Computed values

[DFT-PBEsol] bare Si(001) slab with the (2×1) reconstruction, band of the C-Si stretch of SiH bonded to C and two Cl (mixed with the skeletal bend at C bonded to four Si; one mode per cell) at the reacting site after the step SiH2Cl2(g) → SiHCl2* + H* (at the two atoms of one dimer (bare Si and bare C)), A_cell = 2.4 nm² (remark: not checked against measurements; the product may have lower forms): per-cell infrared absorption intensity for light polarized normal to the surface = 26 km/mol
[rev-vdW-DF2] a-SiO2 terminated by OH at an areal density of 4.1 nm⁻², band of the Si-O stretch of OH bonded to Si (mixed with the motion of the slab's own bonds; the higher in wavenumber of 2 such; 2 modes per cell) at the reacting site after the step O-H* + Hf(NEtMe)4 → O-Hf(NEtMe)3* + HNEtMe, A_cell = 1.5 nm² (remark: not checked against measurements; one small patch, and a learned potential made the glass; the product may have lower forms): per-cell infrared absorption intensity for light polarized normal to the surface = 33 km/mol